At the r2SCAN+rVV10 level, RuI3Cl (Cmcm) shows a mean Bader atomic volume of ruthenium of 15.6 Å³, a mean Bader atomic volume of iodine of 37.2 Å³ and a mean Bader atomic volume of chlorine of 29.1 Å³.
According to r2SCAN+U, Pb2PaMoO6 (C2/m, monoclinic) has a mean Bader atomic volume of lead of 21.1 Å³, a mean Bader atomic volume of protactinium of 15.3 Å³, a mean Bader atomic volume of molybdenum of 12.4 Å³ and a mean Bader atomic volume of oxygen of 13.3 Å³.
According to r2SCAN, Ba2Pd6ZnP (R-3m, rhombohedral) has a mean Bader atomic volume of barium of 26.5 Å³, a mean Bader atomic volume of palladium of 21.3 Å³, a mean Bader atomic volume of zinc of 15.3 Å³ and a mean Bader atomic volume of phosphorus of 15.2 Å³.
At the r2SCAN+rVV10 level, Fe3GeTe2 (P63/mmc, hexagonal) shows a mean Bader atomic volume of iron of 11.4 Å³, a mean Bader atomic volume of germanium of 15.3 Å³ and a mean Bader atomic volume of tellurium of 33.5 Å³.
According to r2SCAN, Ca3ZnAl3 (C2/m, monoclinic) has a mean Bader atomic volume of calcium of 16.1 Å³, a mean Bader atomic volume of zinc of 28.1 Å³ and a mean Bader atomic volume of aluminum of 33.8 Å³.
At the r2SCAN level, ScNi8In3 (P3m1, trigonal) shows a mean Bader atomic volume of scandium of 10.3 Å³, a mean Bader atomic volume of nickel of 12.8 Å³ and a mean Bader atomic volume of indium of 16.3 Å³.
According to r2SCAN, KZn4P3 (R-3m, rhombohedral) has a mean Bader atomic volume of potassium of 20.8 Å³, a mean Bader atomic volume of zinc of 14.6 Å³ and a mean Bader atomic volume of phosphorus of 26.7 Å³.
At the r2SCAN+rVV10 level, C4H8Cl3MoO2 (P-1) shows a mean Bader atomic volume of molybdenum of 11.3 Å³, a mean Bader atomic volume of hydrogen of 6.3 Å³, a mean Bader atomic volume of carbon of 8.2 Å³, a mean Bader atomic volume of oxygen of 13.0 Å³ and a mean Bader atomic volume of chlorine of 29.8 Å³.
At the r2SCAN level, Y3ScIn12 (P4/mmm, tetragonal) shows a mean Bader atomic volume of yttrium of 17.2 Å³, a mean Bader atomic volume of scandium of 13.4 Å³ and a mean Bader atomic volume of indium of 26.7 Å³.
According to r2SCAN+rVV10, PbSnCl6 (R-3, rhombohedral) has a mean Bader atomic volume of lead of 24.6 Å³, a mean Bader atomic volume of tin of 12.5 Å³ and a mean Bader atomic volume of chlorine of 30.0 Å³.
At the r2SCAN level, Sc3MgN (Pm) shows a mean Bader atomic volume of scandium of 17.1 Å³, a mean Bader atomic volume of magnesium of 27.4 Å³ and a mean Bader atomic volume of nitrogen of 15.1 Å³.
According to r2SCAN, HfZrNiP (P21/m, monoclinic) has a mean Bader atomic volume of hafnium of 14.5 Å³, a mean Bader atomic volume of zirconium of 14.3 Å³, a mean Bader atomic volume of nickel of 17.1 Å³ and a mean Bader atomic volume of phosphorus of 19.6 Å³.